Calculated properties

compound & symmetry & system & measured & method & remark & result \\
\hline
fcc gold & - & pair made of the vacancy and substitutional vanadium, in the lowest-lying minimum on its diffusion path & - & PBEsol & this method missed its lab check & defect relaxation volume -9.2 Å^3 \\
As–Cd pair (neutral atoms, isolated) & - & lowest-energy state found, with respect to the isolated atoms & - & scalar-relativistic Hartree-Fock & not checked against measurements & E_int at R = 2.2 Å 1.477 eV; E_int at R = 2.4 Å 0.598 eV; E_int at R = 2.6 Å 0.264 eV \\
oxygen vacancy in amorphous In–Ga–Zn–O (In:Ga:Zn = 1:3:2) & - & 168-atom model no. 2, E_F = E_CBM, chemical potential from ½O2 & - & HSE06 & a learned potential made the glass; not checked against measurements; corrected for the glass's own relaxation & formation energy at the most stable site in charge state +2 2.55 eV \\
amorphous In-Ga-Zn-O (In:Ga:Zn = 4:2:3) & - & Ga atom (bonded to 5 O at 1.84 to 2.08 Å), defect-free quenched configuration #1 & - & HSE06 on r²SCAN geometries & such values missed their lab check; a learned potential made the glass; the sign means little, as η is near 1 & ⁷¹Ga QCC (C_Q) -19.6 MHz \\
calcium fluoride & Fm-3m, no. 225 & fluorite structure, uniaxial tension along [110], all other stress components relaxed & - & r²SCAN & - & E_strain at tensile strain ε = 1% 0.4 meV/atom; E_strain at tensile strain ε = 2.5% 2.6 meV/atom; E_strain at tensile strain ε = 5% 10.0 meV/atom; E_strain at tensile strain ε = 7.5% 21.6 meV/atom; E_strain at tensile strain ε = 10% 36.8 meV/atom \\
free-standing HfO2 slab (parent phase: antipolar orthorhombic Pbca, orientation: (201), cation layers: 5) & - & clean slab, indexed to a 10.0 × 5.2 × 5.0 Å bulk cell & - & PBEsol on r²SCAN+rVV10 geometries & not checked against measurements & bulk energy difference ΔE, parent phase minus monoclinic (P21/c) phase 42.3 meV per cation \\
HF* + O* -> OH* + F* step on the Mo(321) slab & - & - & - & r²SCAN+rVV10//rev-vdW-DF2 & not checked against measurements & ΔE_r (each adsorbed species calculated separately) -1.51 eV \\
V–La pair (neutral atoms, isolated) & - & lowest electronic state found, classical scattering, repulsive part of the potential, vs. center-of-mass energy & - & scalar-relativistic CCSD(T) & not checked against measurements; less sure, as one determinant describes the pair poorly & diffusion cross-section Q⁽¹⁾ at E = 100 eV 4.38 Å²; diffusion cross-section Q⁽¹⁾ at E = 300 eV 2.76 Å²; diffusion cross-section Q⁽¹⁾ at E = 1000 eV 1.48 Å²; diffusion cross-section Q⁽¹⁾ at E = 3000 eV 0.774 Å² \\
gas-phase dissociative ionization e⁻ + SiCl3(OtBu) → SiCl2(OtBu) + Cl⁺ + 2 e⁻ & - & - & - & r²SCAN-D4//ωB97X-D3(BJ) & not checked against measurements & minimum energy thermochemically required for the reaction at 0 K 17.69 eV \\
NbIr3 & Pm-3m & - & a = 3.89 Å (L1_2) & RPBE & - & lattice constant a 3.938 Å \\
ruthenium & P63/mmc, no. 194 & C interstitial at the (0001) I2 stacking fault & - & r²SCAN & - & QTAIM charge of C at the energetically most favorable site in the fault -0.91 e; nearest-neighbor distance of C at the most stable fault site 2.025 Å; net atomic charge of C from Bader analysis, far from the fault -0.90 e; nearest-neighbor distance of C far from the fault 1.999 Å; relaxation volume far from the fault 8.0 Å^3 \\
aqueous cleavage of the Si-O bond of SiF2-O in the ring SiF2O(SiH2O)2 (a cluster model of strained SiO2) by HF with H3O⁺ & - & with 3 extra water molecules treated explicitly, 1 mol L⁻¹ preassembled etchant, via an associative pathway & - & ωB97M-V/C-PCM//B3LYP-D4 & this method missed its lab check & ΔG of the reactant complex vs. separated reactants (25 °C) 34.6 kJ/mol; first transition-state free energy with respect to infinitely separated reactants (silicon–fluorine bond formation and hydrogen transfer, 25 °C) 84.2 kJ/mol; free energy of intermediate 1 (adduct) at 25 °C with respect to the separated reactants 80.9 kJ/mol; Gibbs free energy change from the separated reactants to the second intermediate, an adduct, at 25 °C 40.4 kJ/mol; Gibbs free energy of the product complex relative to the separated reactants at 25 °C 15.1 kJ/mol \\
adsorbed C2H5 on the (111) surface of copper & - & in-plane cell area 0.9 nm² & - & RPBE//rev-vdW-DF2 & - & E_f per adsorbate at 1.1 nm⁻² (average, referenced to CH4(g) and H2(g)) 2.37 eV; E_f per adsorbate at 2.2 nm⁻² (average, referenced to CH4(g) and H2(g)) 2.37 eV; E_f per adsorbate at 3.3 nm⁻² (average, referenced to CH4(g) and H2(g)) 2.40 eV; E_f per adsorbate at 4.4 nm⁻² (average, referenced to CH4(g) and H2(g)) 2.41 eV; E_f per adsorbate at 5.5 nm⁻² (average, referenced to CH4(g) and H2(g)) 2.55 eV; E_f per adsorbate at 6.7 nm⁻² (average, referenced to CH4(g) and H2(g)) 2.67 eV \\
the gas-phase ion-pair formation e⁻ + SiH3(nPr) → SiH2(nPr)⁺ + H⁻ + e⁻ & - & - & - & r²SCAN-D4//ωB97X-D3(BJ) & not checked against measurements & minimum energy thermochemically required for the reaction at 0 K 10.10 eV \\
gaseous GaI3 & - & name: gallium triiodide & - & CCSD(T)//ωB97X-D3(BJ) & not checked against measurements & adiabatic ionization energy 9.34 eV; electron affinity (adiabatic) 2.10 eV \\
InGaZnO4 (R3m) with Ta on 25% of the Zn sites (3.1×10²¹ cm⁻³) & - & crystal with Ga and Zn in separate layers, periodic array of neutral dopants, at the undoped r2SCAN lattice, site symmetry m, no spin-orbit coupling & - & HSE06 on r²SCAN geometries & not checked against measurements; another form is close in energy, and other methods may prefer it & CBM shift upon doping, with host-core alignment -0.617 eV; band-unfolding weight of the CBM state 97 %; fraction of the conduction band edge state on tantalum 2.3 %; exchange splitting of the conduction band minimum (minority minus majority spin) 0.095 eV \\
near-interface Ga dangling bond backed by three N, Si3N4 on GaN(1-100) & - & 0.7 Å into the GaN from interface 1, total charge 0, reaction: Ga• + H2 → Ga-H + H & - & HISS & one path at one site in one model; the end was held apart, and is no minimum; not checked against measurements & relative energy of the final state (zero: separated neutral dangling bond and H2 gas molecule) 1.58 eV \\
cobalt & P63/mmc, no. 194 & brittle cleavage along a (0001) sheet of V solutes occupying Co lattice sites, 4.78 V atoms/nm² (1 per 4 primitive surface cells), charge-neutral supercell, cleaved between atomic layers 1.98 Å apart & - & PBEsol & - & rigid decohesion energy at an opening of 0.25 Å 0.425 J m-2; rigid decohesion energy at an opening of 0.45 Å 1.085 J m-2; rigid decohesion energy at an opening of 0.55 Å 1.450 J m-2; rigid decohesion energy at an opening of 0.65 Å 1.815 J m-2; rigid decohesion energy at an opening of 0.9 Å 2.670 J m-2; rigid decohesion energy at an opening of 1.4 Å 3.946 J m-2 \\
formation of a rearranged Sc(SiH3)Cl⁺ ion via e⁻ + Sc(SiH3)Cl2 → Sc(SiH3)Cl⁺ + Cl + 2e⁻ in the gas phase & - & - & - & B2GP-PLYP-D3(BJ)//ωB97X-D3(BJ) & not checked against measurements & minimum energy thermochemically required for the reaction at 0 K 11.86 eV \\
the reaction C2* → 2 C* on Si-terminated NbSi2(10-12) & - & - & - & optB88-vdW//rev-vdW-DF2 & the same calculation in rev-vdW-DF2 missed its lab check; the saddle has no imaginary mode on a rigid slab & activation energy from the adsorbed reactant 1.33 eV \\
YIrSi3 & I4mm, no. 107 & relaxed using the r2SCAN functional & - & PBEsol + Boltzmann transport with a constant relaxation time & the same calculation in r2SCAN missed its lab check on Hall coefficients for a constant mean free path & initial slope dρ_H/dB of the ordinary Hall resistivity for B ∥ a at 295 K (negative if electron-like) -0.016 ×10⁻¹⁰ m³/C; low-field ordinary R_H (295 K, H ∥ c) 2.36 ×10⁻¹⁰ m³/C; low-field ordinary Hall constant at 295 K, averaged over field directions (positive if hole-like) 0.776 ×10⁻¹⁰ m³/C \\
gaseous Cu(O2CH)⁻ & - & doublet, rearranged, anion of: (formato)copper & - & ωB97X-D3(BJ) & - & shortest Cu–O distance 1.971 Å \\
the reaction CH* → C* + H* on Al/Sc-terminated Al3Sc(111) & - & - & - & optB88-vdW//rev-vdW-DF2 & not checked against measurements; an adsorbed atom has sunk below the surface & ΔE_r (each adsorbed species calculated separately) -0.40 eV \\
diamond-structure Si (Fd-3m) in which Ga replaces 1.85% of the atoms (N_Ga = 9.2×10²⁰ cm⁻³) & - & without spin-orbit coupling, periodic arrangement of neutral dopant atoms, undoped bulk r2SCAN cell dimensions & - & HSE06 on r²SCAN geometries & this method missed its lab check & optical effective mass m*_opt (undoped host, rigid bands, same hole concentration) 0.376 m0; bare plasma frequency ω_p of the pristine host under rigid-band p-type doping to the same carrier density 1.84 eV \\